{"compound": "WF6 adsorbed on α-cristobalite SiO2(101) with 2.4 OSiMe3 and 2.4 OH per nm²", "system": "coverage 0.61 per nm², intact", "method": "RPA+rSE@PBEsol//r2SCAN+rVV10", "remark": "not checked against measurements; one of several forms of this termination", "adsorption energy (negative if bound) [eV]": -0.38}